DFT results

Formula; System; Method; Ground-state partial charge on yttrium from Bader analysis [e]; Change in Y Bader charge relative to the perfect crystal [e]
cubic yttrium oxide; Hf_Y-H_i complex, charge 0, on the Y site with 6 O at 2.28 Å, atom: Y with 6 O at 2.23 to 2.43 Å and 1 H at 2.28 Å, 2.3 Å from the defect; r2SCAN; 2.20; 0.00